First-principles data

Crystal, System, Method, Remark, ²H QCC (C_Q) [MHz], Electric field gradient asymmetry parameter
amorphous InGaZnO4, "H atom (of a hydroxyl; nearest O at 0.979 and 2.07 Å; its O has Ga at 1.92 Å (which has 5 O), Ga at 2.06 Å (5 O)) at interstitial H (charge -1; as a hydroxyl; nearest metals Ga at 2.4 Å, Ga at 2.6 Å, Zn at 2.9 Å, In at 2.9 Å and Zn at 3.0 Å)", HSE06 on r2SCAN geometries, "such values missed their lab check, which had only other elements; a learned potential made the glass; it may ionize in a larger cell; metals trap two of the electrons, and in HSE06 such forms are almost never as stable as charge +1; includes a lasting rearrangement of the glass", 0.254, 0.09